compound  space group  case  method  result  expt.
WRuCu  I4mm  -1% biaxial strain in the (110) plane  DFT-r2SCAN  average volume per atom 13.6 Å³/atom  -
K2PtBr6  P4/mnc  +1.5% biaxial strain in the (001) plane  DFT-PBEsol  a-axis lattice constant 7.155 angstrom; cell parameter along the c axis 10.57 angstrom; crystal density 4.620 g/cm^3; average nearest-neighbor distance 2.680 angstrom; shortest Br–neighbor distance in the first coordination shell 2.472 angstrom; maximum first-shell bond length around bromine 2.475 angstrom  unstrained K2PtBr6 (Fm-3m): density 4.66 g/cm³ (297 K)